Calculated properties

Within optB86b-vdW, the Y-Pt-Ni compound Y₃Pt₂Ni (P4/mmm, No. 123) is found to have a DOS near EF (about ±0.2 eV) of 0.575 states/eV per atom.
The (110) surface of Hf3MnIr2 (P4/mmm) (6.9 Å film) was studied in hybrid DFT (HSE06) (remark: doubtful: it includes the strain energy of another functional's geometry), where its surface energy σ equals 1.4 J/m².
Substitutional iron on the nickel site in lanthanum rhodium nickel boride (LaRh₂NiB) (P2/m, No. 10) (1-in-6 replacement) was studied in hybrid DFT (HSE06) (remark: doubtful: it includes the strain energy of another functional's geometry), where its energy of substitution equals 0.9 eV.
the Ti-Mo-Cu compound Ti₃MoCu₂ (P4/mmm, No. 123) was studied in DFT-LDA, where its DOS near EF (about ±0.2 eV) equals 1.196 states/eV per atom.
Within DFT (r2SCAN), a neutral Cu-on-Pd antisite in CaLaPdCu (F-43m) (32-atom cell, from the pure elements) is found to have a defect formation enthalpy ΔHf of 1.3 eV.
S substituting for Te (site 1 of 3) in Sn4Te5 (P-3m1) (20% S) was studied in HSEsol, where its DOS near EF (about ±0.4 eV) equals 0.367 states/eV per atom.
Within hybrid DFT (HSE06), a neutral Ti vacancy in Fr4TiSe4 (I-42m) (36-atom cell, from the pure elements) (remark: doubtful: it includes the strain energy of another functional's geometry) is found to have a defect formation enthalpy ΔHf of 8.4 eV.
Within r²SCAN+D4, a Mg₃SSe₂(100) slab (Immm, No. 71) (9.5 Å slab) is found to have an IP of 5.0 eV.
Within DFT (PBEsol), the (110) surface plane of Y-Zn-Al compound Y₃Zn₂Al₃ (Cmcm, No. 63) (8.1 Å slab) is found to have an electron work function of 3.3 eV.
Within hybrid DFT (HSE06), the (10-10) surface of MgAl2B6 (P6/mmm) (18.2 Å film) is found to have a DOS near EF (about ±0.2 eV) of 0.110 states/eV per atom.
A neutral In vacancy (site 2 of 4) in In2PSb (P1) (32-atom cell, from the pure elements) was studied in DFT (r2SCAN), where its defect formation enthalpy ΔHf equals 2.9 eV.
Within hybrid DFT (HSE06), an Al₂B₂N₃As(010) slab (Cm, No. 8) (5.3 Å slab) is found to have a calculated E_gap of 2.2 eV.
The (101) surface plane of V-Mo-Rh compound V₅Mo₄Rh (P4/mmm, No. 123) (8.9 Å slab) was studied in DFT (r2SCAN), where its surface energy σ equals 3.1 J/m².
the Sr-Ir-Cd-In compound Sr₄Ir₂CdIn₃ (Cm, No. 8) was studied in MACE-MPA-0 (machine-learned potential), where its enthalpy of formation equals -0.4 eV atom⁻¹.
Within DFT-LDA, a (110) film of Y-Zn-Ga compound Y₃Zn₂Ga (film thickness ~8 Å) is found to have a DOS near EF (about ±0.2 eV) of 0.791 states/eV per atom.
Within DFT (PBEsol), the (110) surface plane of Pt-Ni compound Pt₂Ni₃ (I4/mmm, No. 139) (5.7 Å slab) is found to have a net spin moment of 0.6 μ_B/atom.